First-principles data

Task: estimate the DFT (r2SCAN) result for Sc6Hf3Zr in P21/m.
Answer: mean net atomic charge of Sc from Bader analysis 0.99 e, mean net atomic charge of Hf from Bader analysis -1.53 e and mean net atomic charge of Zr from Bader analysis -1.33 e

Q: What does DFT (r2SCAN) give for monoclinic Ga3Rh2Sc2 in C2/m?
A: The Vzz at the Sc nucleus is -2.84 ×10²¹ V/m², the electric field gradient asymmetry η at the scandium nucleus is 0.32, the magnitude of the Sc quadrupole coupling constant is 15.1 MHz, the Sc NQR frequency ν_NQR (highest line) is 3.20 MHz, the Vzz at the Rh nucleus is 7.83 ×10²¹ V/m² and the electric field gradient asymmetry η at the rhodium nucleus is 0.51.

Q: What does DFT (r2SCAN) give for hexagonal HfPd2Sb in P63/mmc?
A: The imaginary dielectric function ε2 (interband only) at 0.5 eV is 13, the imaginary dielectric function ε2 (interband only) at 0.75 eV is 21, the imaginary dielectric function ε2 (interband only) at 1 eV is 28, the imaginary dielectric function ε2 (interband only) at 1.25 eV is 17, the imaginary dielectric function ε2 (interband only) at 1.5 eV is 14 and the imaginary dielectric function ε2 (interband only) at 2 eV is 19.

Task: estimate the r2SCAN+rVV10 result for tetragonal TaRbFr2Po4 in I-42m.
Answer: mh* (ab plane) 0.94 mₑ and mh* (∥ c) 1.2 mₑ